{"formula": "ordered Ba0.5Ca0.5NbO3", "sg": "Amm2", "xc": "DFT (PBEsol)", "heat of formation [eV/atom]": -2.94}
{"formula": "Sb2SC", "sg": "P63/mmc", "xc": "DFT-LDA", "DOS near EF (about ±0.2 eV) [states/eV per atom]": 0.246}
{"formula": "CsCl-type LiAu", "sg": "Pm-3m", "xc": "AM05", "cell volume per atom [Å³/atom]": 14.4}
{"formula": "ordered AlP0.4As0.4Sb0.2", "sg": "I-4m2", "xc": "DFT (PBEsol)", "remark": "doubtful", "directionally averaged hole effective mass (harmonic mean) [m₀]": 0.411}
{"formula": "Zr3Sc", "sg": "Pm-3m", "xc": "MACE-MPA-0 (machine-learned potential)", "cell volume per atom [Å³/atom]": 23.1}
{"formula": "TiGeO4", "sg": "Cmmm", "case": "on the lattice of SnGeO4", "xc": "DFT (PBE)", "B0 [GPa]": 125}
{"formula": "PbSe", "sg": "P63/mmc", "xc": "rev-vdW-DF2", "D_calc [g/cm³]": 6.608, "average nearest-neighbour interatomic distance [Å]": 2.982, "cell length a [Å]": 5.165, "unit-cell parameter c [Å]": 6.226, "closest interatomic contact involving lead [Å]": 2.982, "observed": "PbSe (clausthalite, cubic, Fm-3m): density = 8.1 g/cm³ (single crystal)"}
{"formula": "In3GaTe4", "case": "sheet, on the lattice of In3GaSe4", "xc": "DFT (PBEsol)", "computed Eg [eV]": 0.81}
{"formula": "YTaO4", "sg": "Pmn21", "xc": "r2SCAN meta-GGA", "remark": "doubtful", "directionally averaged hole effective mass (harmonic mean) [m₀]": 4.705}
{"formula": "ordered GaP0.5As0.25Sb0.25", "sg": "I-4", "xc": "PET-MAD-S 1.6+D3(BJ) (machine-learned potential)", "lowest zone-centre optic mode frequency (negative when imaginary) [1/cm]": 79.38}
{"formula": "BaCuGaP2", "sg": "I-4m2", "xc": "SevenNet-0 (machine-learned potential)", "remark": "without LO-TO splitting", "maximum zone-center phonon frequency (no LO-TO splitting) [1/cm]": 265}
{"formula": "CuZnAlSb2", "sg": "Pmmm", "xc": "r2SCAN meta-GGA", "N(EF) [states/eV per atom]": 0.379}